{"formula": "Hg3GeO2F6", "sg": "P-3m1", "xc": "r2SCAN+rVV10 shifted to the HSE06 gap", "ordinary-ray index of refraction at a wavelength of 589 nm": 1.81, "refractive index at 589 nm for light polarized along c": 1.64}